a Si dangling bond (backed by two O and one Si) with P in place of the Si near the interface of SiO2 on Si(111), 1.4 Å into the amorphous SiO2 from interface 1 by HSE (remark: one site in one model; this method missed its lab check) -> Fermi contact term of the P3̄1 hyperfine interaction on the highest-spin-density atom, charge state -1 103.0 MHz